Crystal & Functional & Remark & Result \\
\hline
MgZnO (Mg content 12.5%)/Mg$_{0.125}$Cd$_{0.125}$Zn$_{0.75}$O heterojunction (substrate: ZnO(0001)) & HSE06 + spin-orbit coupling & - & conduction band step from Mg$_{0.125}$Zn$_{0.875}$O to Mg$_{0.125}$Cd$_{0.125}$Zn$_{0.75}$O -0.312 eV; calculated band gap of Mg$_{0.125}$Zn$_{0.875}$O 2.743 eV; calculated band gap of Mg$_{0.125}$Cd$_{0.125}$Zn$_{0.75}$O 2.399 eV \\
In$_{0.75}$Al$_{0.25}$As$_{0.4375}$P$_{0.5625}$/MgS$_{0.3125}$Se$_{0.5625}$Te$_{0.125}$ heterojunction (substrate: InP(110)) & HSE06 + spin-orbit coupling & this method failed a lab check: barrier for electrons & conduction band step from In$_{0.75}$Al$_{0.25}$As$_{0.4375}$P$_{0.5625}$ to MgS$_{0.3125}$Se$_{0.5625}$Te$_{0.125}$ 0.536 eV \\
CdMgS (Cd content 62.5%)/MgSSe (Se content 18.75%) heterojunction (substrate: GaAs(110)) & HSE06 + spin-orbit coupling & - & conduction band step from Cd$_{0.625}$Mg$_{0.375}$S to MgS$_{0.8125}$Se$_{0.1875}$ 0.891 eV; valence band step from MgS$_{0.8125}$Se$_{0.1875}$ to Cd$_{0.625}$Mg$_{0.375}$S 0.412 eV; calculated band gap of Cd$_{0.625}$Mg$_{0.375}$S 2.813 eV; calculated band gap of MgS$_{0.8125}$Se$_{0.1875}$ 4.115 eV \\
AlGaSb (Al content 50%)/GaAsSb (Sb content 87.5%) heterojunction (substrate: GaSb(001)) & HSE06 + spin-orbit coupling & - & conduction band step from Al$_{0.5}$Ga$_{0.5}$Sb to GaAs$_{0.125}$Sb$_{0.875}$ -0.537 eV; valence band step from GaAs$_{0.125}$Sb$_{0.875}$ to Al$_{0.5}$Ga$_{0.5}$Sb -0.209 eV; calculated band gap of Al$_{0.5}$Ga$_{0.5}$Sb 1.184 eV; calculated band gap of GaAs$_{0.125}$Sb$_{0.875}$ 0.438 eV \\
HgMgTe (Hg content 31.25%)/indium antimonide heterojunction (substrate: InSb(110)) & HSE06 + spin-orbit coupling & this method failed a lab check: barrier for electrons & conduction band step from Hg$_{0.3125}$Mg$_{0.6875}$Te to InSb -0.549 eV \\
SrZr$_{0.75}$Ti$_{0.25}$O$_{3}$/lead hafnate heterojunction (substrate: SrZr$_{0.75}$Ti$_{0.25}$O$_{3}$(001)) & a dielectric-dependent hybrid + spin-orbit coupling & this method failed a lab check: barrier for electrons & conduction band step from SrZr$_{0.75}$Ti$_{0.25}$O$_{3}$ to PbHfO$_{3}$ -0.122 eV \\
Cd$_{0.375}$Mg$_{0.625}$S$_{0.1875}$Te$_{0.8125}$/Hg$_{0.5}$Zn$_{0.25}$Cd$_{0.25}$Te heterojunction (substrate: MgS$_{0.125}$Te$_{0.875}$(001)) & HSE06 + spin-orbit coupling & - & conduction band step from Cd$_{0.375}$Mg$_{0.625}$S$_{0.1875}$Te$_{0.8125}$ to Hg$_{0.5}$Zn$_{0.25}$Cd$_{0.25}$Te -0.853 eV; valence band step from Hg$_{0.5}$Zn$_{0.25}$Cd$_{0.25}$Te to Cd$_{0.375}$Mg$_{0.625}$S$_{0.1875}$Te$_{0.8125}$ -0.728 eV; calculated band gap of Cd$_{0.375}$Mg$_{0.625}$S$_{0.1875}$Te$_{0.8125}$ 2.109 eV; calculated band gap of Hg$_{0.5}$Zn$_{0.25}$Cd$_{0.25}$Te 0.528 eV \\
In$_{0.25}$Ga$_{0.75}$As$_{0.8125}$Sb$_{0.1875}$/InGaAs (In content 87.5%) heterojunction (substrate: InP(110)) & HSE06 + spin-orbit coupling & - & conduction band step from In$_{0.25}$Ga$_{0.75}$As$_{0.8125}$Sb$_{0.1875}$ to In$_{0.875}$Ga$_{0.125}$As -0.173 eV; valence band step from In$_{0.875}$Ga$_{0.125}$As to In$_{0.25}$Ga$_{0.75}$As$_{0.8125}$Sb$_{0.1875}$ 0.054 eV; calculated band gap of In$_{0.25}$Ga$_{0.75}$As$_{0.8125}$Sb$_{0.1875}$ 0.529 eV; calculated band gap of In$_{0.875}$Ga$_{0.125}$As 0.410 eV \\
La$_{0.5}$Y$_{0.5}$InO$_{3}$/lanthanum scandate heterojunction (substrate: LaScO$_{3}$(001)) & a dielectric-dependent hybrid + spin-orbit coupling & this method failed a lab check: barrier for electrons & conduction band step from La$_{0.5}$Y$_{0.5}$InO$_{3}$ to LaScO$_{3}$ 1.230 eV \\
Al0.4375Ga0.5625P/AlP0.9375Sb0.0625 on GaP(001) & HSE06 + spin-orbit coupling & - & conduction band step from Al$_{0.4375}$Ga$_{0.5625}$P to AlP$_{0.9375}$Sb$_{0.0625}$ -0.376 eV; valence band step from AlP$_{0.9375}$Sb$_{0.0625}$ to Al$_{0.4375}$Ga$_{0.5625}$P -0.098 eV; calculated band gap of Al$_{0.4375}$Ga$_{0.5625}$P 2.216 eV; calculated band gap of AlP$_{0.9375}$Sb$_{0.0625}$ 1.742 eV \\
β-Ga$_{2}$O$_{3}$/β-Al$_{1.25}$In$_{0.5}$Ga$_{0.25}$O$_{3}$ heterojunction (substrate: β-Ga$_{2}$O$_{3}$(010)) & a dielectric-dependent hybrid + spin-orbit coupling & - & conduction band step from β-Ga$_{2}$O$_{3}$ to β-Al$_{1.25}$In$_{0.5}$Ga$_{0.25}$O$_{3}$ 0.429 eV; calculated band gap of β-Ga$_{2}$O$_{3}$ 5.041 eV; calculated band gap of β-Al$_{1.25}$In$_{0.5}$Ga$_{0.25}$O$_{3}$ 5.590 eV \\
Si$_{0.875}$Ge$_{0.0625}$Sn$_{0.0625}$/silicon heterojunction (substrate: Si(001)) & HSE06 + spin-orbit coupling & - & conduction band step from Si$_{0.875}$Ge$_{0.0625}$Sn$_{0.0625}$ to Si 0.002 eV; valence band step from Si to Si$_{0.875}$Ge$_{0.0625}$Sn$_{0.0625}$ 0.299 eV; calculated band gap of Si$_{0.875}$Ge$_{0.0625}$Sn$_{0.0625}$ 0.822 eV; calculated band gap of Si 1.123 eV \\
germanium/SiGe (Ge content 75%) heterojunction (substrate: Si$_{0.5}$Ge$_{0.5}$(001)) & HSE06 + spin-orbit coupling & - & conduction band step from Ge to Si$_{0.25}$Ge$_{0.75}$ -0.090 eV; valence band step from Si$_{0.25}$Ge$_{0.75}$ to Ge 0.257 eV; calculated band gap of Ge 0.681 eV; calculated band gap of Si$_{0.25}$Ge$_{0.75}$ 0.848 eV \\
germanium/Al$_{0.25}$Ga$_{0.75}$As$_{0.0625}$P$_{0.625}$Sb$_{0.3125}$ heterojunction (substrate: GaAs(110)) & HSE06 + spin-orbit coupling & this method failed a lab check: barrier for electrons & conduction band step from Ge to Al$_{0.25}$Ga$_{0.75}$As$_{0.0625}$P$_{0.625}$Sb$_{0.3125}$ 0.206 eV \\
InGaAs (In content 43.75%)/InGaP (In content 81.25%) heterojunction (substrate: InP(001)) & HSE06 + spin-orbit coupling & - & conduction band step from In$_{0.4375}$Ga$_{0.5625}$As to In$_{0.8125}$Ga$_{0.1875}$P 0.356 eV; valence band step from In$_{0.8125}$Ga$_{0.1875}$P to In$_{0.4375}$Ga$_{0.5625}$As 0.385 eV; calculated band gap of In$_{0.4375}$Ga$_{0.5625}$As 0.627 eV; calculated band gap of In$_{0.8125}$Ga$_{0.1875}$P 1.368 eV \\
In$_{0.375}$Ga$_{0.625}$As$_{0.1875}$P$_{0.8125}$/In$_{0.6875}$Ga$_{0.3125}$As$_{0.25}$P$_{0.75}$ heterojunction (substrate: AlAs(001)) & HSE06 + spin-orbit coupling & - & conduction band step from In$_{0.375}$Ga$_{0.625}$As$_{0.1875}$P$_{0.8125}$ to In$_{0.6875}$Ga$_{0.3125}$As$_{0.25}$P$_{0.75}$ -0.267 eV; valence band step from In$_{0.6875}$Ga$_{0.3125}$As$_{0.25}$P$_{0.75}$ to In$_{0.375}$Ga$_{0.625}$As$_{0.1875}$P$_{0.8125}$ -0.118 eV; calculated band gap of In$_{0.375}$Ga$_{0.625}$As$_{0.1875}$P$_{0.8125}$ 1.736 eV; calculated band gap of In$_{0.6875}$Ga$_{0.3125}$As$_{0.25}$P$_{0.75}$ 1.351 eV \\
strontium stannate/BaZr$_{0.75}$Ge$_{0.25}$O$_{3}$ heterojunction (substrate: La$_{0.5}$Bi$_{0.5}$Ga$_{0.5}$Lu$_{0.5}$O$_{3}$(001)) & a dielectric-dependent hybrid + spin-orbit coupling & this method failed a lab check: barrier for electrons & conduction band step from SrSnO$_{3}$ to BaZr$_{0.75}$Ge$_{0.25}$O$_{3}$ 1.456 eV \\
potassium niobate/Na$_{0.5}$Ag$_{0.5}$TaO$_{3}$ heterojunction (substrate: KNbO$_{3}$(001)) & a dielectric-dependent hybrid + spin-orbit coupling & this method failed a lab check: barrier for electrons & conduction band step from KNbO$_{3}$ to Na$_{0.5}$Ag$_{0.5}$TaO$_{3}$ 0.882 eV \\
Sr$_{0.5}$Ca$_{0.5}$TiO$_{3}$/La$_{0.5}$Bi$_{0.5}$Al$_{0.5}$Sc$_{0.5}$O$_{3}$ heterojunction (substrate: La$_{0.5}$Bi$_{0.5}$Al$_{0.5}$Sc$_{0.5}$O$_{3}$(001)) & a dielectric-dependent hybrid + spin-orbit coupling & this method failed a lab check: barrier for electrons & conduction band step from Sr$_{0.5}$Ca$_{0.5}$TiO$_{3}$ to La$_{0.5}$Bi$_{0.5}$Al$_{0.5}$Sc$_{0.5}$O$_{3}$ 0.622 eV \\
indium phosphide/InAsP (P content 56.25%) heterojunction (substrate: InP(110)) & HSE06 + spin-orbit coupling & - & conduction band step from InP to InAs$_{0.4375}$P$_{0.5625}$ -0.157 eV; valence band step from InAs$_{0.4375}$P$_{0.5625}$ to InP -0.308 eV; calculated band gap of InP 1.384 eV; calculated band gap of InAs$_{0.4375}$P$_{0.5625}$ 0.919 eV \\
SiGe (Ge content 31.25%)/SiGe (Ge content 75%) heterojunction (substrate: Si$_{0.8125}$Ge$_{0.1875}$(001)) & HSE06 + spin-orbit coupling & - & conduction band step from Si$_{0.6875}$Ge$_{0.3125}$ to Si$_{0.25}$Ge$_{0.75}$ 0.169 eV; valence band step from Si$_{0.25}$Ge$_{0.75}$ to Si$_{0.6875}$Ge$_{0.3125}$ -0.458 eV; calculated band gap of Si$_{0.6875}$Ge$_{0.3125}$ 0.987 eV; calculated band gap of Si$_{0.25}$Ge$_{0.75}$ 0.699 eV \\
Al$_{0.25}$Ga$_{0.75}$As$_{0.9375}$P$_{0.0625}$/GaAsP (P content 68.75%) heterojunction (substrate: GaAs(001)) & HSE06 + spin-orbit coupling & - & conduction band step from Al$_{0.25}$Ga$_{0.75}$As$_{0.9375}$P$_{0.0625}$ to GaAs$_{0.3125}$P$_{0.6875}$ -0.027 eV; valence band step from GaAs$_{0.3125}$P$_{0.6875}$ to Al$_{0.25}$Ga$_{0.75}$As$_{0.9375}$P$_{0.0625}$ 0.011 eV; calculated band gap of Al$_{0.25}$Ga$_{0.75}$As$_{0.9375}$P$_{0.0625}$ 1.672 eV; calculated band gap of GaAs$_{0.3125}$P$_{0.6875}$ 1.656 eV \\
β-(Al0.375Ga0.625)2O3/β-(Al0.25Ga0.75)2O3 heterojunction (substrate: β-(Al0.25Ga0.75)2O3(001)) & a dielectric-dependent hybrid + spin-orbit coupling & - & conduction band step from β-(Al0.375Ga0.625)2O3 to β-(Al0.25Ga0.75)2O3 -0.235 eV; calculated band gap of β-(Al0.375Ga0.625)2O3 5.868 eV; calculated band gap of β-(Al0.25Ga0.75)2O3 5.547 eV \\
InGaP (In content 50%)/In$_{0.1875}$Ga$_{0.8125}$As$_{0.3125}$P$_{0.6875}$ heterojunction (substrate: AlAs(110)) & HSE06 + spin-orbit coupling & - & conduction band step from In$_{0.5}$Ga$_{0.5}$P to In$_{0.1875}$Ga$_{0.8125}$As$_{0.3125}$P$_{0.6875}$ -0.054 eV; valence band step from In$_{0.1875}$Ga$_{0.8125}$As$_{0.3125}$P$_{0.6875}$ to In$_{0.5}$Ga$_{0.5}$P -0.227 eV; calculated band gap of In$_{0.5}$Ga$_{0.5}$P 1.923 eV; calculated band gap of In$_{0.1875}$Ga$_{0.8125}$As$_{0.3125}$P$_{0.6875}$ 1.641 eV \\